DFT results

crystal & case & method & remark & standard reduction potential vs SHE [V] \\
\hline
aqueous half-reaction [Cu(NO3)3(H2O)2]⁻ + e⁻ ⇌ [Cu(NO3)3]²⁻ + 2 H2O & ligand, in any protonation state: nitrate & r2SCAN-D4/SMD//B3LYP-D4 with no outer waters and a literature proton hydration energy & the same calculation in ωB97M-V/SMD missed its lab check; the method's mean absolute error on like measurements is 0.26 V & 0.06 \\
half-cell reaction [Sn(C6H4O2)(OH)4]²⁻(aq) + 2 H⁺(aq) + 2 e⁻ ⇌ [Sn(C6H4O2)(OH)2]²⁻(aq) + 2 H2O in water & ligand, in any protonation state: catecholate & PBE0-D3(BJ)/SMD//B3LYP-D4 with 12 explicit outer waters & the method's mean absolute error on like measurements is 0.19 V & -0.11 \\